Calculations on the reaction InMe3 → InMe2* + Me* (InMe3 = trimethylindium) on a-Al<sub>2</sub>O<sub>3</sub> (7.2 OH/nm²) (slab cell with a surface area of 1.11 nm²) with r2SCAN+rVV10 (remark: one patch of a glass that a learned potential made; the slab has a lower form) yield a d<sub>TS</sub>(In–O) of the bond formed in the reaction of 3.10 angstrom, a d<sub>TS</sub>(C–Al) of the bond formed in the reaction of 2.52 angstrom, an In–C separation at the saddle point for the bond that breaks of 2.27 angstrom and a lower bound on ν<sub>imag</sub> of the transition state of 70 1/cm.